Calculated properties

According to r²SCAN+rVV10, a freestanding (010) film of orthorhombic TiO₂ (brookite, space group Pbca) with a thickness of 7 cation layers (indexed on a 9.2 × 5.4 × 5.1 Å cell, bare) (remark: not checked against measurements; the k-mesh can miss a band edge) has an ionisation energy (mean of both faces) of 7.54 eV, an electron affinity (mean of both faces) of 4.54 eV and a theoretical band gap (counting any surface states) of 3.01 eV. According to r²SCAN+rVV10, a free-standing (100) film of 3 cation layers cut from body-centred tetragonal (P42/mnm) ZnO (indexed on a 5.5 × 5.5 × 3.3 Å cell, bare) (remark: the same calculation in HSE06 missed its lab check; the k-mesh can miss a band edge) has an ionisation energy (from the bulk band edge, mean of both faces) of 5.99 eV.